LDA on r2SCAN+rVV10 geometries gives a free-standing (010) film of 6 cation layers cut from monoclinic (P21/c) HfO2 (at +3% biaxial strain, bare) (remark: not checked against measurements) a surface energy σ (mean of both faces, relative to the equally strained crystal) of 1.9 J/m², an energy with respect to strain-free monoclinic bulk (P21/c) of 640.4 meV per cation, an energy of the equally strained parent crystal relative to the unstrained bulk monoclinic (P21/c) phase of 81.5 meV per cation and a magnitude of the vacuum-level offset between the two faces of 0.00 eV. r2SCAN on HSE06 geometries gives interstitial H next to interstitial O in InGaZnO4 [P2/m] (Ga and Zn ordered in rows, charge 0, spin 1/2, about C1 symmetry, nucleus: Ga with 5 O at 1.84 to 2.17 Å, 3.58 Å from the atom with the most spin) (remark: this charge is never the stable one; the isotropic part lacks core polarization; in a test radical the isotropic part was over 25% off the all-electron value) a Fermi contact term for ⁶⁹Ga of -22.8 MHz and a b(⁶⁹Ga) (axial hf term, A∥ = a + 2b) of 2.27 MHz.